At the PBEsol + transition-state theory with r2SCAN vibrations level, a vacancy on the Cu sublattice at the Al/Cu-terminated (001) facet of CuAl (C2/m) (β = 125° unit cell, ideal cut with the energetically most stable termination) (remark: the same calculation in r2SCAN missed its lab check on pure metals' adatoms; a lower path may exist) shows a log10 of the defect's own diffusion coefficient in cm²/s at 300 °C (across [0-10]) of -16.7, a log10 of the surface mass-transport diffusivity δD in cm³/s at 100 °C (across [0-10], stoichiometric crystal) of -35.3, a log10 of the surface mass-transport diffusivity δD in cm³/s at 300 °C (across [0-10], stoichiometric crystal) of -25.7 and a log10 of the surface mass-transport diffusivity δD in cm³/s at 400 °C (across [0-10], stoichiometric crystal) of -23.0. At the RPBE + transition-state theory with r2SCAN vibrations level, Ti_ads on Si-terminated C49-TiSi₂(010) (ideal bulk truncation, energetically most favorable termination) (remark: the same calculation in r2SCAN missed its lab check on pure metals' adatoms; its lowest form is Si vacancy plus Ti on Si's site plus 2 × Si adatom; a lower path may exist; this ideal face wouldn't be stable in equilibrium) shows a log10 of the defect's own diffusion coefficient in cm²/s at 300 °C (across [100]) of -9.0, a log10 of the surface mass-transport diffusivity δD in cm³/s at 100 °C (across [100], stoichiometric crystal) of -31.7, a log10 of the surface mass-transport diffusivity δD in cm³/s at 300 °C (across [100], stoichiometric crystal) of -24.5 and a log10 of the surface mass-transport diffusivity δD in cm³/s at 400 °C (across [100], stoichiometric crystal) of -22.5. According to PBEsol + transition-state theory with r2SCAN vibrations, an iridium vacancy on the (331) face of fcc iridium (ideal bulk termination) (remark: the same calculation in r2SCAN missed its lab check on pure metals' adatoms) has a log10 of the defect's own diffusion coefficient in cm²/s at 300 °C (across [-110]) of -21.6, a log10 of the surface mass-transport diffusivity δD in cm³/s at 100 °C (across [-110]) of -51.8, a log10 of the surface mass-transport diffusivity δD in cm³/s at 300 °C (across [-110]) of -36.5 and a log10 of the surface mass-transport diffusivity δD in cm³/s at 400 °C (across [-110]) of -32.3. At the PBEsol + transition-state theory with r2SCAN vibrations level, complex of one Ir atom on an Si site and one Si vacancy in iridium monosilicide (IrSi) (Pnma, #62) (remark: the same calculation in r2SCAN missed its lab check on diffusion in compounds; the perfect crystal would probably distort at 0 K; a lower path may exist; the crystal distorts easily, so it may depend on the cell) shows a log10 of the defect's own diffusion coefficient in cm²/s at 300 °C (along a) of -16.5.